Compound	Space group	Method	Result
monoclinic Ni$_2$VTe$_3$	P2$_1$/m, monoclinic	r²SCAN+rVV10	states at the Fermi level per eV per atom of its element (Ni 3d) 0.51; states at the Fermi level per eV per atom of its element (V 3d) 0.45; states at the Fermi level per eV per atom of its element (Te 5s) 0.006; states at the Fermi level per eV per atom of its element (Te 5p) 0.29
tetragonal VMnIr$_6$	P4/mmm, tetragonal	r²SCAN with spin–orbit coupling	magnetic anisotropy constant 0.59 MJ/m³; magnetic anisotropy energy 0.41 meV per magnetic atom; spin magnetisation 0.31 T
monoclinic Pd$_2$Br$_6$Cl	C2/c, monoclinic	r²SCAN+rVV10	mean Bader charge (Pd) 0.62 e; mean Bader charge (Br) -0.16 e; mean Bader charge (Cl) -0.27 e
La3BiN	P-1	r²SCAN+rVV10	calculated band gap 0.00 eV
orthorhombic Nb$_5$Ga$_2$Sn	Fmmm, orthorhombic	r2SCAN	colour CIELAB (L*) 78; colour CIELAB (a*) 0.00; colour CIELAB (b*) 1; colour CIELAB (C*) 1
triclinic C$_{14}$H$_{32}$MgN$_{10}$O$_{16}$	P$\bar{1}$, triclinic	r²SCAN with spin–orbit coupling	valence spin splitting 0.00 meV; valence spin splitting coefficient α 0.00 eV Å; conduction spin splitting 0.00 meV; conduction spin splitting coefficient α 0.00 eV Å
CrB-type ZrAl	Cmcm	r2SCAN	quadrupole coupling size (Al) 7.30 MHz; highest NQR line (Al) 2.16 MHz
K6HF5	C2/m	r2SCAN	electron effective mass 1.80 m_e
monoclinic Zr$_2$CoIrBi$_2$	Pm, monoclinic	HSE06	calculated band gap 1.19 eV
hexagonal Mg$_2$PdAl$_3$	P6$_3$/mmc, hexagonal	r2SCAN	width of hyperbolic range 0.00 eV; mean interband ε2 from 800 to 2500 nm 44
tetragonal La$_2$CoPtN	P4/mmm, tetragonal	r2SCAN	mean Bader basin volume (La) 20.6 Å³; mean Bader basin volume (Co) 15.8 Å³; mean Bader basin volume (Pt) 29.8 Å³; mean Bader basin volume (N) 12.0 Å³
Mg2Ag5In3	C2/m	r2SCAN	wavelength (dip in reflectance) 660 nm; reflectance (dip in reflectance) 73 %